PdPtSe₂ (P4₂/m), temperature: 300, grain: 50
functional: Boltzmann equation in r2SCAN
remark: without scattering by electrons
mean lattice thermal conductivity at 300 K by the Boltzmann equation in r2SCAN: 11.38 W/(m K)
lattice thermal conductivity in its worst direction at 300 K by the Boltzmann equation in r2SCAN: 10.59 W/(m K)
ratio of the best direction's lattice thermal conductivity to the worst's at 300 K by the Boltzmann equation in r2SCAN: 1.11
mean lattice thermal conductivity in r2SCAN at 300 K in grains of 50 nm: 3.6 W/(m K)